Simulation summary

According to rev-vdW-DF2, an ordered monolayer of the amine C4H11N (R-NH2 → RNH2*, R = butyl) on bare anatase TiO2(101) (5.17 molecules per nm², 2 per cell) (remark: this kind of calculation missed its lab check; such tilts were far too large) has a mean tilt angle θ of the tails relative to the surface normal of 19.5 deg.
At the DD-PBE0 level, N occupying the oxygen site in a-InGaZnO4 (O site with Ga–O = 2.02 Å and In–O = 2.11, 2.16, 2.29 Å before defect formation, EF = E_CBM, chemical potentials from ½N2 and ½O2) (remark: a learned potential made the glass; not checked against measurements, and a related check on crystals missed; one site in one model; includes a lasting rearrangement of the glass) shows a defect formation energy, q = +1 of 6.30 eV.
At the harmonic transition-state theory on r²SCAN+rVV10//rev-vdW-DF2 level, the decomposition of adsorbed SiH2Cl to adsorbed SiHCl and adsorbed H on silicon-terminated HfSi(210) (indexed with b < c < a) (remark: the same calculation in rev-vdW-DF2 missed its lab check on barriers) shows a log10 of the forward rate constant in s⁻¹ at 200 °C of 10.4, a log10 of the forward rate constant in s⁻¹ at 300 °C of 10.9, a log10 of the forward rate constant in s⁻¹ at 400 °C of 11.2 and a log₁₀(k_−1/s⁻¹), reverse step, per site with θ = 1 for each reacting adsorbate, T = 300 °C of 10.9.
At the PBEsol ΔSCF on r²SCAN+rVV10 geometries level, a C atom (bonded to 3 H and Si; one of 3 alike) of intact adsorbed SiMe3(OMe) on bare Ir(111) (coverage 0.98 per nm²) (remark: not checked against measurements) shows a core-level C 1s binding-energy shift (relative to C bonded to 3 H and Si in gaseous SiMe3(OMe), after adding the adsorbate-free surface's work function) of -0.75 eV.